First-principles data

Formula; System; Functional; Remark; Result
methylated a-SiO2 (SiOCH model) with 2.8 Si-CH3 and 1.4 OH per nm²; reaction O-H* + SiHCl3 → O-SiHCl2* + HCl, surface cell area 1.45 nm²; r2SCAN+rVV10; "this method missed its lab check on barriers; a higher saddle may lie on the way; one patch of a glass that a learned potential made; the slab may have a lower form"; "activation barrier from the adsorbed state 0.91 eV; apparent activation energy relative to the separated reactants 0.42 eV"
otherwise clean Si(001)-2×1; reaction I* + H* → HI(g) (recombinative desorption) at neighbouring atoms of two dimers in one row (Si-I and Si-H), 2.36 nm² cell; r2SCAN+rVV10; "this method missed its lab check on barriers; a bare dimer is flat rather than buckled in some state; no saddle was found; the reference surface relaxed to a lower form"; activation energy 2.89 eV